First-principles data

[DFT (r2SCAN)] TiN(001)/monoclinic ZrO2(010)/TiN(001) capacitor with excess oxygen (5.5 atoms/nm²), Zr atom (bonded to 6 O at 2.04 to 2.21 Å; bonded to the added O; 3.1 Å into the monoclinic ZrO2(010) from the electrode's outer plane) at interstitial O (4.3 Å into the monoclinic ZrO2(010) from the electrode's outer plane) in a stack (remark: one small model of the interface; includes a wider rearrangement of the stack): ground-state atoms-in-molecules (AIM) charge on Zr = 2.67 e, increase in electron population on the core-hole atom from states within about 1 eV of the Fermi energy = 0.53
[dielectric-dependent r²SCAN hybrid on r²SCAN geometries] GaN (space group P6_3mc), Li_Ga at an a-type edge threading dislocation, Burgers vector 1/3⟨11-20⟩, line along [0001], glide plane (1-100), core structure: 5/7 ring, one defect per 10.4 Å of line (remark: the same calculation in r2SCAN missed its lab check in Si): binding energy to the dislocation, positive if they attract, Fermi level 51% of the way up the gap, charge 0 at the core and -2 in the bulk = 2.85 eV
[HSE06 on r²SCAN geometries] In2O3 in the amorphous phase, In atom (bonded to 6 O; 3.24 Å from the defect) at two interstitial H from a split H2 (charge 0; as one H on metal and a hydroxyl; the metals nearest to either H are In at 1.7 Å, In at 2.7 Å, In at 2.8 Å, In at 2.9 Å and In at 3.2 Å) (remark: such values missed their lab check, which had only other elements; a learned potential made the glass; includes a lasting rearrangement of the glass): ¹¹⁵In quadrupolar coupling constant C_Q = -295 MHz
[HSE06-D3//r²SCAN+rVV10] EtSH adsorbed on Si(111), with one F on each top Si atom, coverage 0.87 per nm², intact (remark: not checked against measurements; an idealized termination): E_slab+ads − E_slab − E_ads,free = -0.31 eV